Sr4Pd4SbAs3 (Imm2)
functional: optB88-vdW
energy of mixing from SrPdSb and SrPdAs in the P63/mmc structure: 7.020 meV/atom